Simulation summary

## Y5AsSe5 in C2/m
r²SCAN+rVV10 results
mean Bader basin volume (Y): 15.5 Å³
mean Bader basin volume (As): 33.0 Å³
mean Bader basin volume (Se): 34.4 Å³

## MnIF in P21/c
r²SCAN+U+rVV10 results
electrons per atom (filled shells, Mn 3d): 5.2
band centre from the valence band top (filled shells, Mn 3d): -3.09 eV
electrons per atom (filled shells, I 5p): 5.5
band centre from the valence band top (filled shells, I 5p): -1.55 eV
electrons per atom (filled shells, F 2p): 5.7
band centre from the valence band top (filled shells, F 2p): -5.10 eV